Computed values

Q: What does r²SCAN give for an O atom (bonded to 2 In and 1 Ga; 2.93 Å from the defect) at interstitial H (charge -1; as H on metal; nearest metals Zn at 1.7 Å, Zn at 1.8 Å, Zn at 3.5 Å, Ga at 3.6 Å and In at 3.7 Å) in low-density amorphous InGaZnO₄ (5.24 g/cm³) (remark: not checked against measurements; a learned potential made the glass; usually not the lowest form at this charge; includes a lasting rearrangement of the glass; without the cell's charged background, about 0.2 eV higher per unit of positive charge; with the core hole its sign may differ)?
A: The initial-state O 1s core-level shift (CLS) from the mean O binding energy in the defect-free film is -0.03 eV and the O 1s BE shift (initial state only, same atom, defective minus pristine) is -0.21 eV.